First-principles data

TASK predicts that O interstitial near the Ge(001) interface with GeO2 (d = 1.2 Å into Ge from interface 1, 2-fold Ge coordination for q = 0, 2-fold for q = -2) (remark: one site in one model; a metastable level in HSE06; its rebonding leaves an atom further out short of a bond; not converged with the cell's size; its depth differs with its charge; the same calculation in HSE06 missed its lab check) has an Et − Ev (-1/-2), Ge of 0.48 eV.
TASK gives a vacant Ge site near the boundary between Al2O3 and a Ge(001) substrate (interface 1: upper (001) face of Ge next to Al2O3, distance into Ge: 4.7 Å, site coordination: 4 Ge) (remark: one site in one model; one charge is only metastable; not converged with the cell's size; the same calculation in HSE06 missed its lab check) an Et − Ev (+1/0), Ge of -0.43 eV, an Et − Ev (0/-2), Ge of -0.02 eV and an Et − Ev (-1/-2), Ge of -0.09 eV.
HISS predicts that H interstitial near the Ge(001) interface with SiO2 (d = 4.2 Å into Ge from interface 2, 2-fold Ge coordination for q = +1, 1-fold for q = -1) (remark: one site in one model; its depth differs with its charge; the same calculation in HSE06 missed its lab check) has an Et − Ev (+1/0), Ge of 0.56 eV and an Et − Ev (0/-1), Ge of 0.63 eV.